First-principles data

[r²SCAN] RhPS (P2_13): mean Bader charge (Rh) = 0.26 e, mean Bader charge (P) = 0.31 e, mean Bader charge (S) = -0.57 e
[r2SCAN shifted to the HSE06 gap] K2TlAsF6 (P1): onset of direct absorption at 1 per μm = 5.62 eV, calculated onset above band gap = 0.43 eV, onset of direct absorption at 10 per μm = 5.75 eV, direct absorption at 589 nm = 0.00 per μm, efficiency of an ideal solar cell 0.5 μm thick by direct absorption = 0.0 %
[r2SCAN+U] La2NiRhO6 (P2_1/c): energy of formation = -2.51 eV/atom
[HSE] Na2CdSi2O6 (Pmn2_1): calculated band gap = 4.80 eV